AgCNSe (Pnnm), -1.2% biaxial strain in the (010) plane by DFT-PBEsol -> electron band mass 0.47 m0
Al₅GaN₅As (P1), under biaxial strain of +2.4% in the (001) plane, other dimensions fixed by hybrid DFT (HSE06) -> electron band mass 0.25 m0
perfluoromethane phase II by optB86b-vdW -> electron band mass 0.69 m0
GeH3Cl (Cmc21), at 4 GPa by r2SCAN+D3(BJ) (remark: doubtful) -> electron band mass 0.49 m0
C₆H₆Se₄ (P2₁), pressure: 0.5 GPa by r2SCAN+D3(BJ) -> electron band mass 2.17 m0
PoSe₂ (C2/m) by mTASK -> electron band mass 0.18 m0
Cs₂Rb₂TeSe (Aem2) by DFT-PBEsol (remark: doubtful: it relaxed to a cell whose proportions differ from the given one's by over 8%) -> electron band mass 0.31 m0
alpha-cristobalite SiO2 (P41212) by DFT (r2SCAN) -> electron band mass 0.53 m0 [lab value: SiO2 (amorphous): electron mass 0.5 m_e (film, tunnelling effective mass, thermally grown thin oxide, Fowler-Nordheim tunnelling)]
LaYScAlO₆ (R3), -0.5% [112̄0] uniaxial strain by DFT-PBEsol (remark: doubtful) -> electron band mass 0.99 m0
LiBGeS₄ (C2) by DFT (r2SCAN) (remark: doubtful) -> electron band mass 1.30 m0
Zn₂Cd₂S₃Se (Pmm2) by DFT (r2SCAN) -> electron band mass 0.15 m0
BaBi₂Al₂O₇ (R32) by DFT-PBEsol -> electron band mass 0.86 m0
C₄H₁₂P₁₀S₈ (P1̄), pressure: 2 GPa by r2SCAN+D3(BJ) -> electron band mass 1.25 m0
C4HN5 (P21/c), +1.6% biaxial strain in the (010) plane by r2SCAN+D3(BJ) -> electron band mass 2.75 m0
SrMoO4 (I41/amd) by DFT-PBEsol (remark: doubtful: two programs disagree under PBEsol) -> electron band mass 1.16 m0
C₁₈H₁₀I₂N₂ (P2₁/c) by r2SCAN+D3(BJ) (remark: doubtful: two programs disagree under rVV10) -> electron band mass 3.53 m0
CH₄N₂O (P2₁2₁2), pressure: 0.5 GPa by rVV10 (remark: doubtful) -> electron band mass 1.08 m0
MgSiS₃ (C2/c) by r2SCAN+rVV10 -> electron band mass 0.42 m0
MgSiO3 (P21/c) by DFT (LDA) -> electron band mass 0.43 m0
C₈H₈ClNO₆ (P1̄) by rVV10 -> electron band mass 3.00 m0
SrCaO₂ (R3̄m), under biaxial strain of +2% in the (0001) plane by TASK -> electron band mass 0.58 m0
Ag₇Zr₆F₃₁ (R3̄), +1% strain along the [112̄0] axis, no transverse cell relaxation by DFT-PBEsol -> electron band mass 0.68 m0
MgCu₂SiS₄ (Pmn2₁) by DFT (r2SCAN) -> electron band mass 0.27 m0
C₄H₃BrN₂ (P2₁/c) by MS-B86bl -> electron band mass 4.23 m0
CB₄Cl₆O (R3m), pressure: 1.5 GPa by rev-vdW-DF2 -> electron band mass 2.82 m0
elemental sulfur (C2/c), under biaxial strain of +1.5% in the (100) plane, other dimensions fixed by rev-vdW-DF2 -> electron band mass 0.72 m0
Hf₂PtNiGe₂ (R3m) by DFT (r2SCAN) (remark: doubtful: two programs disagree under PBEsol) -> electron band mass 0.72 m0
Ga₂Te₂ClBr (Cm) by r2SCAN+D3(BJ) -> electron band mass 0.34 m0
SrLa₂S₂F₄ (I4/mmm) by PBEsol+D3 -> electron band mass 0.52 m0
CH₇N₇O₄ (Pc) by r2SCAN+D3(BJ) (remark: doubtful) -> electron band mass 6.55 m0
BeCd6Se7 (R3) by DFT (r2SCAN) -> electron band mass 0.12 m0
C₈H₆CrSe₄ (P1̄) by rVV10 (remark: doubtful) -> electron band mass 2.12 m0